{"compound": "PPtTb", "space_group": "P6̄m2", "method": "r²SCAN", "E_form [eV per atom]": -1.53}
{"compound": "Y6RuI10", "space_group": "P-1", "method": "r2SCAN+rVV10", "E_form [eV per atom]": -1.40}
{"compound": "CdF₆LiSb", "space_group": "P312", "method": "r²SCAN", "E_form [eV per atom]": -2.54}
{"compound": "Cl₁₀Cs₃OW₂", "space_group": "I4/mmm", "method": "r2SCAN+U+rVV10", "E_form [eV per atom]": -1.70}
{"compound": "Cl₆MnRb₂Sn", "space_group": "Fm3̄m", "method": "r2SCAN+U+rVV10", "E_form [eV per atom]": -1.74}
{"compound": "AsBi₂Ca₂Sc₂", "space_group": "I4/mmm", "method": "r2SCAN+rVV10", "E_form [eV per atom]": -1.03}
{"compound": "Ga₃La₂Pt₄", "space_group": "Cmce", "method": "r²SCAN", "E_form [eV per atom]": -1.05}
{"compound": "C₂H₈Cl₅Hg₂N", "space_group": "P2₁/c", "method": "r2SCAN+rVV10", "E_form [eV per atom]": -0.55}
{"compound": "Cr₆P₄Zr", "space_group": "P6̄m2", "method": "r²SCAN", "E_form [eV per atom]": -0.58}
{"compound": "C12H12N4", "space_group": "C2/c", "method": "r2SCAN+rVV10", "E_form [eV per atom]": 0.00}
{"compound": "BaCuGa₂Ir", "space_group": "P4/mmm", "method": "r²SCAN", "E_form [eV per atom]": -0.42}
{"compound": "NaO₄SiYb", "space_group": "Pnma", "method": "r²SCAN", "E_form [eV per atom]": -3.05}
{"compound": "Cl₂F₄Tl₂W", "space_group": "C2/m", "method": "r2SCAN+U", "E_form [eV per atom]": -2.04}
{"compound": "Na₃O₆Pb₂Tc", "space_group": "C2/m", "method": "r²SCAN", "E_form [eV per atom]": -1.50}
{"compound": "MoCo2Ir", "space_group": "Cmcm", "method": "r²SCAN", "E_form [eV per atom]": -0.09}
{"compound": "Cu₃NaTe₂", "space_group": "R3̄m", "method": "r²SCAN", "E_form [eV per atom]": -0.29}